CeTe3 [Cmcm], sheet, 1 layer
functional: r2SCAN+rVV10
net magnetization: 0.22 Bohr magnetons per atom

intermetallic Ru11Rh [Amm2], neutral point defect V(Ru) (site 7 of 8), 36 atoms per supercell
functional: r²SCAN
mean outward relaxation of the nearest neighbours around the defect: -0.003 Å
maximum host-atom displacement: 0.037 Å